oxygen vacancy in a stack of (010)-oriented monoclinic HfO2 between two TiN(001) electrodes, 2.0 Å from the terminating plane of the electrode at interface 1, local bonding 3 Hf + 1 Ti, density per area 9.4×10¹³ cm⁻² / LAK (remark: one site in one model) / electrons donated by the defect to the electrode (Bader) 0.21
interstitial H in a stack of monoclinic HfO2(010) between W(110) electrodes with 5.6 more O per nm², 1.3 Å from the outermost atomic plane of the electrode at interface 1, 9.4×10¹³ cm⁻² / r²SCAN (remark: one site in one model) / electrons donated by the defect to the electrode (Bader) -0.48 / nearest-neighbor distance of the H atom, to W 1.9 Å / Bader charge on H -0.51 e
O_i in an a-Al2O3 stack with TiN(001) electrodes on both sides, 1.9 Å from the outermost atomic plane of the electrode at interface 1, 8.6×10¹³ cm⁻² / r²SCAN (remark: one site in one model; the defect moves or rebonds away from this site) / electrons donated by the defect to the electrode (Bader) -1.23 / nearest-neighbor distance of the O atom, to Al 1.86 Å / Bader charge on O -1.56 e
La replacing Hf in amorphous HfO2 between platinum (111) electrodes, interface 1, 2.6 Å from the electrode's outermost plane, site with 6 O neighbours, 9.9×10¹³ per cm² / LAK (remark: one site in one model; includes another atom's leaving its site; run without spin) / electrons donated by the defect to the electrode (Bader) -0.58 / Bader charge on La 2.12 e